Computed values

## LiAgBeSiS<sub>4</sub> in I-4
r2SCANh results
calculated minimum direct band gap: 3.94 eV
calculated band gap including spin-orbit coupling: 3.48 eV
theoretical density: 3.16 g/cc
energy above the convex hull of competing phases: -2 meV/atom

## Cu<sub>2</sub>Be<sub>2</sub>O<sub>5</sub> in C2
r²SCAN results
calculated minimum direct band gap: 0.62 eV

## V<sub>2</sub>O<sub>3</sub> in P-1
r2SCAN+U results
energy above the convex hull of competing phases: 27 meV/atom

## Zr6Si in Fmmm
PET-MAD, harmonic, on a structure that the potential relaxed and DFT didn't results
lowest Γ-point optical phonon frequency from a machine-learned potential (negative if imaginary): 18 cm⁻¹
highest zone-centre mode wavenumber from an ML force field neglecting LO/TO splitting: 355 cm⁻¹
lowest phonon frequency at cell-doubling wavevectors from a machine-learning potential (negative if imaginary): 9 cm⁻¹
largest imaginary phonon frequency from a machine-learning potential (given as negative, 0 if none): 0 cm⁻¹
upper limit of the phonon spectrum predicted by an ML potential: 355 cm⁻¹
mean phonon frequency ⟨ω⟩ (MLIP): 160 cm⁻¹

## Sc<sub>2</sub>Te<sub>2</sub>S in C2/c
r2SCAN+rVV10 results
net magnetization: 0.0 Bohr magnetons per atom

## Sr4CaSi2 in C2/m
r²SCAN results
remark: the magnetic order is undecided
Fermi-level spin polarization magnitude: 23 %

## YAu<sub>4</sub>P<sub>2</sub>F in C2/m
r2SCAN+rVV10 results
theoretical density: 10.06 g/cc
cohesive energy (E<sub>coh</sub>): 4.37 eV/atom
N(E<sub>F</sub>): 0.042 per eV per atom

## Fe<sub>6</sub>C in C2/m
r²SCAN results
incompressibility: 186 GPa

## Ni<sub>3</sub>CoO<sub>4</sub> in Cmmm
HSE results
net magnetization: 0.1 Bohr magnetons per atom

## Ni2B in I4/mcm, (112) surface, no spin
r²SCAN results
E<sub>vac</sub> − E<sub>F</sub>: 4.9 eV

## Mn<sub>3</sub>Si<sub>2</sub>O<sub>9</sub> in Cm
r2SCAN+U+rVV10 results
formation energy: -2.4 eV/atom

## Cs5Ge2TeS6 in C2/m, (11-2) surface
r²SCAN results
valence band maximum below the vacuum level: 3.4 eV

## La<sub>2</sub>PtSe in Cmcm
r²SCAN results
atomic volume: 27 A^3/atom

## SbAs in Pnma
r2SCAN+rVV10 results
formation energy: 0.0 eV/atom

## In3O4 in P21/c
r²SCAN results
atomic volume: 15 A^3/atom

## SrCaMnGeO<sub>6</sub>(11-1) slab in Pc
r²SCAN results
specific surface energy: 1.2 J/m²